First-principles data

| formula | symmetry | case | expt. | method | result |
|---|---|---|---|---|---|
| Ce2MgZr5N10 | Cm | - | - | r2SCAN meta-GGA | bulk modulus B0 200 GPa |
| La2TiO5 | Pnma | - | - | HSE06 hybrid DFT | calculated bandgap 5.20 eV |
| Mn5Rh4Au4Sn | Pmmn | - | - | r2SCAN meta-GGA | formation energy from the elements -0.40 eV/atom |
| AgAl(AsO4)F | C2/c | - | - | r²SCAN+rVV10 | bulk modulus B0 126 GPa |
| Sr2Fe3CuAs4(001) slab | P4_2/mcm | - | - | r2SCAN meta-GGA | work function 1.29 eV |
| rhombohedral V2O3(01-12) slab | - | - | V2O3 (R-3c): work function = 4.9 eV (average for clean surface) | r2SCAN meta-GGA | work function 3.88 eV |
| YTaN2 | Pnma | (011) surface | - | r2SCAN meta-GGA | specific surface energy 1.92 J m⁻² |
| Ag4AlTe2I3 | I-4m2 | - | - | r2SCAN meta-GGA | high-frequency dielectric constant ε∞ (r2SCAN) 5.77 |
| CaCu2Si2(103) slab | I4/mmm | - | - | r2SCAN meta-GGA | specific surface energy 1.19 J m⁻² |
| B2SO6 | P2_1/c | - | - | r²SCAN+rVV10 | formation energy from the elements -1.96 eV/atom |
| CsYTiNbO6F | P2_1 | - | - | HSE06 hybrid DFT | formation energy from the elements -3.13 eV/atom |
| Nb6O | Fddd | - | - | r2SCAN meta-GGA | ρ 8.28 g/cc; formation energy with respect to competing phases 14 meV atom⁻¹; cohesive energy Ec 6.54 eV/atom; density of states at the Fermi energy 0.60 per eV per atom |